Simulation summary

| formula | case | theory | remark | distance of closest approach at 1000 eV [Å] | distance of closest approach at 3000 eV [Å] |
|---|---|---|---|---|---|
| isolated neutral Ne–Hf atom pair | lowest electronic state found, head-on collision, by centre-of-mass energy | scalar-relativistic MP2 | not checked against measurements | 0.506 | 0.3473 |
| isolated neutral Al–Pd atom pair | lowest electronic state found, head-on collision, by centre-of-mass energy | scalar-relativistic ωB97M-V | not checked against measurements | 0.521 | 0.3513 |